Calculations on Na$_2$YSbSe$_4$ (space group P2/m) with MACE-MPA-0+D3(BJ) (machine-learned potential) yield a bulk elastic modulus of 43 GPa.